DFT results

Calculations on a carbon-on-oxygen substitution in alpha-Al2O3 (charge +4, atom: Al with 5 O at 1.73 to 2.26 Å and 1 C at 2.16 Å, 2.1 Å from the defect) with r2SCAN ΔSCF (remark: such values missed their lab check, which had only other elements; metastable, as the same atoms form a lower defect) yield a core-level Al 2p binding-energy shift (relative to the perfect crystal) of 2.03 eV, an initial-state part of the Al 2p shift (relative to the perfect crystal) of 2.13 eV and a final-state (screening) part of the Al 2p shift (relative to the perfect crystal) of -0.10 eV.